GaSnO(BO3) in No. 62 / r²SCAN / electronic contribution to the dielectric constant from r2SCAN 4.09